## tetragonal Mn2ZnSe4 (I4_1/amd), Cu substituting for Zn, on 1 of 4 sublattice sites
DFT-PBE results
density of electronic states g(E) within roughly 0.4 eV on either side of the Fermi level: 0.457 states/eV per atom
spin polarization near the Fermi level: 55.18 %
total magnetization of the cell: 30.62 Bohr magnetons
maximum site-projected spin moment: 3.722 Bohr magnetons